We ran DFT (r2SCAN) on a Zn atom (bonded to 4 O; 2.88 Å from the defect) at an O vacancy (charge +2; the missing O was bonded to 1 In, 2 Ga and 1 Zn; nearest metals Ga at 2.3 Å, In at 2.4 Å, Ga at 2.5 Å, Ga at 2.8 Å and Zn at 2.9 Å) in InGaZnO$_{4}$ in the amorphous state (remark: such values missed their lab check; a learned potential made the glass) and found that its electric quadrupole interaction constant C_Q(⁶⁷Zn) is 33.7 MHz and its asymmetry parameter η of the electric field gradient tensor is 0.29.